Simulation summary

compound & space group & case & functional & remark & fraction of the adsorbate-free film's ballistic conductance along the same lattice direction \\
\hline
cobalt monosilicide & P213, cubic & substrate-free layer, 1.75 nm thick, parallel to the (100) plane, 32 atomic layers, both faces Co/Si-terminated and cut 0.87 Å above the next Co/Si layer, with 5.2 O atoms/nm² adsorbed in an ordered layer on the top face, 300 K, current along the more conductive in-plane <100> axis & DFT (r2SCAN) & not checked against measurements; magnetic here, unlike the bulk, perhaps spuriously; for the clean film: functionals differ widely on its moments & 0.756 \\